Crystal	Symmetry	System	Method	Result
Ni₂O₃ (nickel sesquioxide)	#167	-	r²SCAN	net magnetization 0.40 μB per atom
Hg2SeS	Pna21	-	HSE06 with spin-orbit coupling	HSE06 separation of the Weyl nodes closest to the Fermi level 0.00 Å⁻¹; log₁₀(ne/cm⁻³) at room temperature from HSE06 17.3
Lu₃B₅O₁₂	#53	(001) surface	r²SCAN	IP 5.96 eV
Ca₄MgAl₁₀C₁₀	#12	wavelength: 405, thickness: 400, diameter: 20, bias: 0.8, gap: HSE06, bands: semilocal	AMSET (on r2SCAN's bands)	electron mobility in the photodiode 124.3 cm²/(V s); mobility μp of holes in the photodiode material 50.2 cm²/(V s)
Sr₃Pb₂Be₄Ti₄O₁₇	#5	-	HSE	calculated band-gap energy 3.52 eV
BeZn₂SiAsPSe₂	#25	-	r²SCAN	ρ 4.48 g/cm^3; E_compound − E_competing phases 46 meV/atom; atomisation energy per atom 3.41 eV per atom
V₂BeC₂	#194	-	r²SCAN	enthalpy of formation -0.38 eV per atom
CsNaCaI₃Br	#36	-	r²SCAN	enthalpy of formation -1.79 eV per atom